Computed values

With DFT (PBEsol), we obtain for an Au(In) center in zinc-blende InP (neutral, 2 unpaired electrons) (remark: from a small supercell, whose images affect the defect strongly) an Au-P bond length (4 nearest P atoms) of 2.42 angstrom.